Computed values

Pd5SbP (space group #123)
functional: r2SCAN
E_f: -0.47 eV per atom